First-principles data

r2SCAN+rVV10 run on Tl3Pm2AcTe6 (thallium promethium actinium telluride) [No. 12] finished: nearest neighbours (Pm–Te) = 3.16 Å, nearest neighbours (Ac–Te) = 3.29 Å, nearest neighbours (Tl–Te) = 3.39 Å